Calculated properties

1. the reaction SiH3CH3* → SiH2CH3* + H* on Si-terminated MnP-type RhSi(011) (axes b < a < c) precovered with 4.4 CH2CHCH2 per nm², 1.58 nm² cell: harmonic transition-state theory on RPBE//rev-vdW-DF2 (remark: the barrier may be too high, as the path starts above the reactants' lowest state; the saddle is mainly another motion than the bond's breaking) log10 of the backward rate constant in s⁻¹ (300 °C, per site at unit coverages) -0.4, log10 of the reaction probability per collision from the gas (300 °C, if the layer doesn't block it) -23.3
2. GeSe glass, reaction Ge-Ge + HF → Ge-F + H-Ge of one molecule with one Ge-Ge bond, at one 2.59 Å bond picked for a low transition state, with the attacked Ge bonded to 2 Se and 1 Ge, and the leaving Ge to 3 Se and 1 Ge at angles of 107°, 116° and 122° to the bond, at the transition state: r2SCAN+rVV10 (remark: a learned potential made the glass) Bader charge of the attacked Ge 0.80 e, Bader charge of the leaving Ge 0.63 e, Bader charge of the molecule's F -0.81 e, Bader charge of the transferred H 0.74 e
3. Pd_6/β-Si3N4(10-10) with surface NH2 and NH densities of 4.5 and 4.5 nm⁻², respectively, lowest-energy structure found, unreacted with the surface: rev-vdW-DF2 (remark: the same calculation in r2SCAN+rVV10 missed its lab check; may include a change of the surface itself; an atom lies within the surface) binding energy per atom against isolated adatoms (positive if bound) 0.86 eV, energy to detach one atom as an isolated adatom 0.99 eV
4. layered hexagonal (held flat) Al0.67Sc0.33N with Zn on 8.33% of the cation sites and O on 8.33% of the anion sites, stress-free, one quasi-random Al28Sc16Zn4N44O4 cell: DFT-PBEsol (remark: not checked against measurements) lattice constant a 3.432 Å, lattice constant c 4.325 Å
5. ordered Ga0.75Al0.25P (space group #215), cadmium substitutional on gallium (Cd_Ga), ordered alloy, chemical potentials referenced to the elemental phases: DFT-HSE06 (remark: not checked against measurements) formation energy with Fermi level in mid gap 1.18 eV, most stable charge with Fermi level in mid gap -1 e, formation energy with Fermi level at valence band top (charge 0) 2.02 eV, formation energy with Fermi level at valence band top (charge -1) 2.32 eV
6. Y on Hf's site near the interface of amorphous HfO2 on amorphous SiO2, 0.1 Å into the amorphous HfO2 from interface 2, at a site bonded to 7 O: DFT-HSE06 (remark: one site in one model; shallow levels aren't counted) stable charge across the gap of amorphous HfO2 -1 e
7. 4H-SiC (space group P63mc), Sc on Si's site next to Sc on Si's site, 4H polytype, charge -1, spin 1/2, on the quasi-cubic site of Si and the quasi-cubic site of Si, about C1 symmetry, nucleus: Sc with 4 C at 2.09 to 2.13 Å, part of the defect, 2.12 Å from the atom with the most spin: PBEsol on HSE06 geometries net spin on the atom (in its Voronoi cell) 0.048 electrons
8. SiO2 (amorphous, F coverage 4.1 nm⁻²), etch step (*O)3SiF + CH3F(g) → (*O)2SiF2 + *OCH3 (CH3F breaking the Si-O back bond), cleavage of the 1.61 Å bond of the Si initially coordinated by F at 1.56 Å and O at 1.61, 1.62 and 1.64 Å, cell area 1.45 nm²: rev-vdW-DF2//r2SCAN+rVV10 (remark: not checked against measurements; one patch of a glass that a learned potential made; one site of one small amorphous model; other bonds change too; the surface is metastable, as it has a lower form) reaction energy (from the separated reactants to the product) 0.67 eV
9. In2O3(111) (bixbyite, hydroxylated, bridging OH: 3.4 nm⁻²), surface In atom (bonded to 5 O, and to N of the adsorbate; 1.3 Å below the adsorbate-free surface's top heavy atom; one of 2 alike) beside the adsorbed product of the step OH* + NH3 → NH2* + H2O, θ = 0.56 nm⁻²: r2SCAN ΔSCF on r2SCAN+rVV10 geometries (remark: its calibration, in a metal, may not carry over; the product may have lower forms) core-level In 3d5/2 binding energy (from the vacuum level of the adsorbate-free surface, calibrated to one measured line) 448.38 eV
10. Mn adatom on Hf(0001): RPBE (remark: the same calculation in r2SCAN+rVV10 missed its lab check on metal adatoms; the adatom is metastable, as it's lower once it enters or rearranges the surface; the slab's magnetism may be an artefact) adsorption energy from the free atom (negative if bound) -2.714 eV
11. NH3 on Ir(211) with 1.6 preadsorbed MeCp ligands per nm², slab area 1.82 × 10⁻¹⁴ cm² per cell: rev-vdW-DF2 (remark: this method missed its lab check on clean surfaces; the clean surface's cell may differ in width) change in adsorption energy from the clean surface (positive if weaker) 0.29 eV
12. amorphous phase of In-Ga-Zn-O with 1:1:2 cation stoichiometry, In atom (with a share of the trapped electrons; neighbours O at 2.14, 2.16, 2.18 and 2.32 Å; nearest metal Ga at 2.58 Å; 4.2 Å from the defect) at interstitial H (charge -1; as a hydroxyl; nearest metals Zn at 2.5 Å, Ga at 2.5 Å, Zn at 2.6 Å, Ga at 2.7 Å and Zn at 2.8 Å): HSE06 on r2SCAN geometries (remark: such values missed their lab check, which had only other elements; a learned potential made the glass; metals trap two of the electrons, and in HSE06 such forms are almost never as stable as charge +1; includes a lasting rearrangement of the glass) quadrupole coupling C_Q of ¹¹⁵In 259 MHz, field-gradient asymmetry η 0.72
13. tetragonal SrTiO3(001) with SrO termination, initially bare, after uptake of 5.0 HBr/nm², periodic surface cell, 1.21 nm² in area: HSE06//r2SCAN+rVV10 (remark: a rebuilt layer, which a real surface needn't reach) shift of the vacuum level from the unmodified surface (against the potential deep in the slab) 2.95 eV
14. wurtzite gallium nitride, arsenic–phosphorus defect pair (As_N–P_N), charge +1, spin 1/2, about C1 symmetry, nucleus: Ga with 2 N at 1.87 Å, 1 P at 2.23 Å and 1 As at 2.30 Å, 2.3 Å from the atom with the most spin: r2SCAN on HSE06 geometries (remark: the isotropic part lacks core polarization; in a test radical the isotropic part was over 25% off the all-electron value) isotropic ⁶⁹Ga hyperfine coupling a -35.7 MHz, axial ⁶⁹Ga hyperfine coupling b (A∥ = a + 2b) 25.6 MHz
15. clean W(110), surface W atom (bonded to H and 10 W; level with the adsorbate-free surface's top heavy atom; one of 3 alike) beside reacted SiH2 (split into Si (on W) and 2 × H (on W)), θ = 0.88 nm⁻²: RPBE ΔSCF on r2SCAN+rVV10 geometries (remark: its lab check passed, but had no case like this; other products may be lower) core-level W 4f7/2 binding energy (from the Fermi level, calibrated to one measured line) 31.18 eV, core-level W 4f7/2 binding-energy shift (relative to the substrate's own line) -0.21 eV
16. MoBr4 adsorbed on a silicon-terminated Mo3Si(110) slab precovered with 5.9 iodine atoms per nm², slab area 1.35 × 10⁻¹⁴ cm² per cell: RPBE//rev-vdW-DF2 (remark: the same calculation in rev-vdW-DF2 missed its lab check on clean surfaces; an adsorbed state may be short-lived; it may split as it lands; it binds differently on the clean surface) change in adsorption energy from the clean surface (positive if weaker) 1.95 eV
17. O on N's site with added H near the interface of Si3N4 on the polar faces of GaN, 1.4 Å into the GaN from interface 1, the Ga face, (0001), of GaN against Si3N4: HISS (remark: one site in one model; includes a wider rearrangement of the stack; not checked against measurements) binding energy (positive if bound) relative to a free H atom (charge +1 before and after) -0.12 eV
18. the aqueous conversion of [Ni(NH2OH)(OH)(H2O)4]⁺ (octahedral, triplet, ligand bound by 1 amine N, protonated at O on N) to [Ni(NH2OH)(OH)(H2O)4]⁺ (octahedral, triplet, ligand bound by 1 O on N, protonated at amine N), ligand, in any protonation state: hydroxylamine: ωB97M-V/SMD//B3LYP-D4 with 12 explicit outer waters and a learned potential's vibrations (remark: not checked against measurements; unsure by about 10 kJ/mol) standard Gibbs energy change at 25 °C 7.0 kJ/mol
19. monoclinic HfO2 (space group P21/c), Sn on Hf's site next to interstitial Cu, charge 0, spin 1/2, about C1 symmetry, nucleus: Hf with 7 O at 2.02 to 2.26 Å, 3.91 Å from the atom with the most spin: PBEsol on HSE06 geometries (remark: hardly checked against measurements for such a metal; this charge is never the stable one; the isotropic part lacks core polarization) isotropic ¹⁷⁷Hf hyperfine coupling a 6.60 MHz, axial ¹⁷⁷Hf hyperfine coupling b (A∥ = a + 2b) 0.91 MHz
20. Si(110), with one H on each top Si atom, reaction Si-H* + AlMe3 → Si-AlMe2* + CH4 (ligand exchange on a hydrogen-ended surface), 1.25 nm² cell: transition-state theory on rev-vdW-DF2//r2SCAN+rVV10 (remark: not checked against measurements) log10 of the rate of crossing the barrier in s⁻¹ (from the gas at 1 Torr, per free site, 100 °C) -8.5, log10 of the rate of crossing the barrier in s⁻¹ (from the gas at 1 Torr, per free site, 200 °C) -6.7, log10 of the rate of crossing the barrier in s⁻¹ (from the gas at 1 Torr, per free site, 300 °C) -5.5, log10 of the rate of crossing the barrier in s⁻¹ (from the gas at 1 Torr, per free site, 400 °C) -4.6, log10 of the rate constant of crossing the barrier in s⁻¹ (from the adsorbed state, 100 °C) -1.3, log10 of the rate constant of crossing the barrier in s⁻¹ (from the adsorbed state, 200 °C) 1.7
21. cubic rocksalt (B1) GaN with lithium and tantalum substituting 16.7% and 16.7% of the cations, respectively, relaxed lattice parameters and positions (zero stress), one Ga32Li8Ta8N48 SQS, no configurational averaging: DFT (LDA) (remark: not checked against measurements) lattice constant a 4.234 Å
22. clean Ru(0001), ordered monolayer of the carboxylic acid C12H25NO2 (R-COOH → RCOO* + ½ H2, R = 11-aminoundecyl), surface density 4.54 molecules per nm², 2 in each cell: rev-vdW-DF2 (remark: not checked against measurements) reaction energy per molecule (from the uncoated surface and the gas, negative if favourable) -2.26 eV, reaction energy per area (from the uncoated surface and the gas, negative if favourable) -10.2 eV/nm², work function of the uncoated surface 5.34 eV
23. HCO on Rh(111) with 1.9 preadsorbed MeCp ligands per nm², slab area 1.57 × 10⁻¹⁴ cm² per cell: rev-vdW-DF2 shortest bond from adsorbate C to surface Rh 2.07 Å, shortest bond from adsorbate O to surface Rh 2.10 Å, C-H bond length within the adsorbate 1.11 Å, C-O bond length within the adsorbate 1.30 Å
24. gas-phase ligand-exchange reaction BBr3 + SiCl(CH3)3 → BBr2Cl + SiBr(CH3)3: PW6B95-D3(BJ)//ωB97X-D3(BJ) (remark: not checked against measurements) reaction enthalpy at 298 K -7.4 kJ/mol